| compound | symmetry | theory | ΔH_f [eV/atom] |
|---|---|---|---|
| VTiF6 | #14 | r2SCAN+U | -3.45 |